According to r2SCAN, trigonal Y2Mg3Pd4 intermetallic (P-3m1, trigonal) has a nearest neighbours (Pd–Pd) of 2.72 Å, a nearest neighbours (Mg–Pd) of 2.78 Å and a nearest neighbours (Y–Pd) of 2.89 Å. According to r2SCAN+rVV10, tetragonal Br2Cl4PaRb2 (I4/mmm, tetragonal) has a distance to the next valence band of its spin of 2.77 eV and a distance to the valence top of the other spin of 2.80 eV. According to r2SCAN, orthorhombic titanium manganese boride Ti2MnB2 (Immm, orthorhombic) has a volume of 10.4 Å³/atom. According to r2SCAN, MnPt2Au (P4/mmm) has an elastic constant (C11) of 257 GPa, an elastic constant (C12) of 168 GPa, an elastic constant (C13) of 164 GPa, an elastic constant (C33) of 258 GPa, an elastic constant (C44) of 87.6 GPa and an elastic constant (C66) of 93.3 GPa. At the r2SCAN+rVV10 level, rhombohedral barium strontium rhodium germanide BaSrRhGe (R3m, rhombohedral) shows a bulk modulus of 25 GPa. At the r2SCAN+U level, trigonal CaCrO8P2 (P-3, trigonal) shows a site moments (Cr) of 1.77 μB. According to r2SCAN, tetragonal Ag15In4Sn intermetallic (P4/mmm, tetragonal) has a colour CIELAB (L*) of 93, a colour CIELAB (a*) of -1, a colour CIELAB (b*) of 13 and a colour CIELAB (C*) of 13. According to r2SCAN+rVV10, monoclinic Cl2EuH6N2 (C2/m, monoclinic) has an energy above hull of 0.0 meV/atom, a cohesive energy of 3.64 eV/atom and a density of 2.59 g/cm³.